First-principles data

Fd-3m ZnGa2O4(110) on F-43m BAs(110) by r²SCAN+rVV10 → work of separation 1.89 J/m², shortest distance across 1.41 Å, interface dipole -0.23 eV